Calculated properties

When the Ta_{Zr} defect in B1 ZrN is calculated with DFT (r2SCAN) (remark: not checked against measurements), the diagonal component of the isotropic elastic dipole tensor, P_11 = P_22 = P_33 (positive for lattice expansion) is -5.5 eV. We ran rev-vdW-DF2 on the band of the bend of OH bonded to Hf (one mode per cell) at the reacting site before the step O-H* + SiCl4 → O-SiCl3* + HCl on hydroxylated monoclinic HfO2(-111) slab carrying 2.3 bridging and 2.3 terminal OH groups per square nanometer (1.3 nm² cell) (remark: not checked against measurements) and found that its IR intensity per cell with the field normal to the surface is 21 km/mol. When the reaction Zr* + 4 F* + 4 Hacac(g) → Zr vacancy + Zr(acac)4(g) + 4 HF(g) at a top Zr atom (originally bonded to 6 F; already out on the surface, 6.4 Å from its lattice site) on m-ZrO2(-111) fluorinated to 18.0 F per nm² (in a rebuilt form of the surface, 1.33 nm² cell) is calculated with RPBE//r2SCAN+rVV10 (remark: r2SCAN+rVV10 missed its lab check on which materials etch; the surface has many rebuilt forms, and lower ones may exist; the surface is metastable, as it has a lower form), the overall reaction energy per removed atom is 2.88 eV. When the (N_{O} + B_{Si}) complex in orthorhombic Si2N2O (Cmc21) (charge -1, spin 1/2, about C1 symmetry, nucleus: Si with 1 O at 1.63 Å and 3 N at 1.70 to 1.75 Å, 3.93 Å from the atom with the most spin) is calculated with r2SCAN on HSE06 geometries (remark: the isotropic part lacks core polarization), the isotropic part of the ²⁹Si hyperfine tensor is -7.72 MHz and the A_dip(²⁹Si) (A∥ = A_iso + 2A_dip) is -0.97 MHz. When the transition state of the gas-phase oxidative addition Ru(CH3)Cp(CO) + CH4 → RuH(CH3)2Cp(CO) (singlet path, step 2 of 2) is calculated with ωB97X-D3(BJ), the absolute value of the imaginary frequency is 693 cm-1 and the Hirshfeld partial charge summed over the first reactant's atoms is 0.08 e. We ran transition-state theory on PBEsol with r2SCAN+rVV10's prefactor on a lone Au adatom at a square-microfaceted A step on Ag(111) (remark: the same calculation in r2SCAN+rVV10 missed its lab check on barriers) and found that its step-down hop rate per path at 25 °C is 39000 s⁻¹, its step-down hop rate per path at 100 °C is 1.2e+06 s⁻¹, its step-down hop rate per path at 250 °C is 6.5e+07 s⁻¹ and its step-down hop rate per path at 400 °C is 5.8e+08 s⁻¹. We ran HSE06 ΔSCF on r2SCAN geometries on Sc on Zn's site in zinc-blende ZnSe (F-43m) (charge +1, atom: Zn with 4 Se at 2.43 to 2.50 Å, 4.1 Å from the defect) (remark: such values missed their lab check, which had only other elements) and found that its Zn 2p core-level shift (CLS) referenced to the ideal bulk crystal is 0.40 eV. When the (H_{i} + N_{Te}) complex in cubic ZnTe (F-43m) (in its lowest form at each charge) is calculated with hybrid DFT (HSE06) (remark: not checked against measurements), the V_rel (q = 0) is -22.0 Å3, the dE_f/dε for biaxial strain in the (001) plane, tension positive, q = 0 is 61 meV/%, the rate of change of the formation energy with uniaxial-stress tensile strain along [110], q = 0, lowest value over orientations is 4 meV/% and the strain derivative of the defect formation energy for uniaxial stress along [110] (tensile strain positive), charge state 0, maximum over defect orientations is 55 meV/%. When Zr on W's site in amorphous W4N (mean over sites) is calculated with DFT (r2SCAN) (remark: not checked against measurements; a learned potential made the glass; only 1 site gave a value; sites were chosen for an easy hop of the host's atom), the energy gained on bringing a W vacancy from far away to a neighbouring site is 0.71 eV, the ΔE‡ for the hop into a neighboring W vacancy is 0.13 eV and the excess activation energy of vacancy-mediated hopping over W's own (hop barrier difference less vacancy binding) is -2.08 eV. We ran DFT (r2SCAN) on O trapped at a vacancy of N in Nb2N (P-31m) (the lowest of the inequivalent N sites, O next to 6 Nb) (remark: not checked against measurements; includes the vacancy's move to another kind of site) and found that its ZPE-uncorrected E_bind(O_i–vacancy) with attraction taken as positive is 1.74 eV and its ZPE-corrected binding energy of interstitial oxygen to the vacancy (positive for attraction) is 1.74 eV. When the gas-phase silylation Ir(hfac)(CO)2 + SiH4 → Ir(SiH3)(CO)2 + Hhfac (Hhfac: hexafluoroacetylacetone (enol), hfac: hexafluoroacetylacetonate) is calculated with PBE0-D3(BJ)//ωB97X-D3(BJ) (remark: not checked against measurements), the TS enthalpy at 298 K relative to separated reactants (singlet pathway, step 1 of 2) is 45.0 kJ/mol. We ran LC-ωPBE-D3(BJ)/SMD//B3LYP-D4 on Si–Si bond breaking by F⁻ attack on Si(SiH3)F2-SiH3 in water (cluster model for Si) (no further explicit waters, etchant at 1 mol/L, associative path) (remark: this method missed its lab check; with so few waters the separated reactants lie too high, so the etchant seems too reactive) and found that its free energy of the pre-reaction complex with respect to the isolated reactants at 25 °C is 17.6 kJ/mol, its free energy ΔG of the reaction intermediate referenced to infinitely separated reactants (adduct, 25 °C) is -84.9 kJ/mol and its G(product complex) − G(separated reactants) at 25 °C is -0.6 kJ/mol. We ran LAK with a full core hole on r2SCAN geometries on an O atom (neighbours Zn at 1.91 Å (which has 4 O), Zn at 1.99 Å (4 O), Zn at 2.02 Å (5 O), Zn at 2.03 Å (4 O); 3.3 Å from the defect) at an O vacancy (charge 0; the missing O was bonded to 2 Ga and 1 Zn; nearest metals Ga at 1.3 Å, Ga at 1.5 Å, Zn at 2.6 Å, Zn at 3.1 Å and Zn at 3.1 Å) in a-Ga-Zn-O (cation ratio Ga:Zn = 1:5) (remark: such values missed their lab check; a learned potential made the glass) and found that its O K-edge absorption onset shift relative to the same atom without the defect is -0.12 eV and its shift in the center of gravity of the O K-edge absorption relative to the same atom without the defect is 0.29 eV. We ran DFT (r2SCAN) on a Ga atom (bonded to 4 O at 1.80 to 1.88 Å) in amorphous In-Ga-Zn-O (In:Ga:Zn = 3:2:1) (defect-free, quenched sample 8) (remark: such values missed their lab check; a learned potential made the glass; the sign means little, as η is near 1) and found that its quadrupole interaction constant C_Q of the ⁷¹Ga nucleus is -15.5 MHz and its electric field gradient asymmetry parameter is 0.98. When an O atom (bonded to 3 Ga; 3.63 Å from the defect) at interstitial H (charge +1; as a hydroxyl; nearest metals Ga at 2.4 Å, Ga at 2.5 Å, Ga at 2.7 Å, Ga at 3.0 Å and Ga at 3.5 Å) in non-crystalline Ga2O3 is calculated with DFT (r2SCAN) (remark: not checked against measurements; a learned potential made the glass; includes a lasting rearrangement of the glass; without the cell's charged background, about 0.2 eV higher per unit of positive charge; with the core hole its sign may differ), the O 1s XPS binding energy shift (initial-state approximation) referenced to the mean of all O sites in the defect-free film is -0.12 eV and the O 1s binding energy shift without final-state effects, relative to the same atom in the absence of the defect is -0.04 eV. When the gas-phase dissociative ionization e⁻ + Ni(OH)(dmamp) → Ni(dmamp) + OH⁺ + 2 e⁻ (dmamp: 1-dimethylamino-2-methyl-2-propoxo) is calculated with PBE0-D3(BJ)//ωB97X-D3(BJ) (remark: not checked against measurements), the 0 K thermochemical threshold energy is 17.10 eV. We ran LAK ΔSCF on r2SCAN geometries on a Pt atom (bonded to 9 Pt at 2.77 to 3.06 Å and 2 Hf at 2.88 to 3.15 Å; 2.9 Å from the defect's centre; 0.3 Å outside the electrode's outer plane) at H on O's site (1.9 Å into the amorphous HfO2 from the electrode's outer plane) in a stack of HfO2 (amorphous) between the (111) faces of two platinum electrodes (remark: atoms' shifts narrowly missed their lab check; one small model of the interface; the stack has a lower, rebuilt form; includes a wider rearrangement of the stack; atoms move off their sites) and found that its ΔBE (Pt 4f, same atom, with defect minus without) is -0.18 eV. We ran r2SCAN+rVV10 on zinc-doped anatase TiO2 (16 f.u. cell, 1 Ti → Zn, 1 additional Zn inserted interstitially) (lowest arrangement found, stress-free, space group Pmm2) (remark: not checked against measurements; functionals give different space groups) and found that its largest titanium shift from the ideal position is 0.10 Å and its largest oxygen shift from the ideal position is 0.35 Å. We ran harmonic transition-state theory on optB88-vdW//rev-vdW-DF2 on Co(CO)4* → Co(CO)3* + CO* on Co/Si-terminated CoSi(100) with 13.7 Si/nm² preadsorbed (1.17 nm² cell) (remark: the same calculation in rev-vdW-DF2 missed its lab check on clean surfaces' barriers; the saddle has no imaginary mode on a rigid slab; the surface itself rearranges; may be too fast, as any rise to the separated fragments isn't counted) and found that its log10 of the reaction probability per incident gas molecule at 300 °C is 0.0. When V_Si near the interface of HfO2/SiO2 on Si(001) (1.7 Å into the Si from interface 1, the upper (001) face of Si against SiO2, at a site bonded to 4 Si) is calculated with hybrid DFT (HSE06) (remark: one site in one model; this method missed its lab check), the isotropic part of the 29Si hyperfine tensor at the atom with the largest spin, charge state -1 is -446.5 MHz. When the ZrSSe-on-ZrS2 bilayer with the ZrSSe layer ordered Se-Zr-S upward, in the intermediate stacking midway between AbC AcB and AbC BaC (sites lettered from the bottom, anions in capitals, strained to a common lattice) is calculated with HSE06-D3(BJ) on r2SCAN+rVV10 geometries (remark: not checked against measurements), the electrostatic potential difference (vacuum above minus vacuum below) is 39.3 mV. We ran DFT (PBEsol) on the (375) face of cubic TiN (Fm-3m) (unreconstructed, vicinal to Ti-ended (111), lowest-energy edge termination in PBEsol at midway chemical potentials, whose least coordinated atom is Ti with 3 neighbours, with 1 more N atom per period than the crystal and its terraces would have) (remark: not checked against measurements) and found that its electron work function is 3.89 eV. When TiN (Fm-3m) is measured, the work function is 4.6 eV. We ran binary-encounter-Bethe (BEB) theory on G0W0 levels//ωB97X-D3(BJ) on gaseous WCpH (name: (cyclopentadienyl)hydridotungsten) (remark: not checked against measurements) and found that its peak electron-impact total ionization cross section (TICS) is 20.0 Å² and its electron ionization (EI) cross-section peak energy is 65 eV. We ran r2SCAN+rVV10 on the ligand transfer F* + B(CH3)3 → CH3* + BF(CH3)2, which hands CH3 to a top Al atom (originally bonded to 6 F) on α-AlF3(01-12) at its sixfold site (1.92 nm² cell) (remark: not checked against measurements) and found that its adsorption energy of the reactant in the initial state, negative when bound is -0.74 eV, its net reaction energy including product desorption, relative to the separated reactants is 0.52 eV, its energy of reaction from the isolated reactants to the adsorbed products, without desorption is -0.84 eV and its product desorption energy is 1.36 eV.